Simulation summary

Crystal & Space group & System & Method & Result \\
\hline
In1 Sb7 Sc4 Y2 & R-3m, no. 166 & at 4.5 GPa & SG4 & density of states within about 0.4 eV of the Fermi level 0.320 states/eV per atom \\
Mo1 Re1 Se8 W2 & Imm2, no. 44 & +3% biaxial strain in the (010) plane & vdW-DF3-opt1 & density of states within about 0.4 eV of the Fermi level 0.304 states/eV per atom \\
Co4 Ga3 V1 & Cmcm, no. 63 & at 2.5 GPa & r2SCAN & density of states within about 0.4 eV of the Fermi level 0.475 states/eV per atom; spin polarisation near the Fermi level 46.82 %; largest spin moment on one atom 0.752 μB \\
As1 Cu3 S3 Se1 & Aem2, no. 39 & - & PBEsol & density of states within about 0.4 eV of the Fermi level 0.319 states/eV per atom; energy relative to the Cm order 0.633 meV/atom \\